Simulation summary

tetragonal Hf12Re5Os4Au5 (P4/mmm), (001) facet | r²SCAN | adsorption energy of whole H2O in r2SCAN: -0.29 eV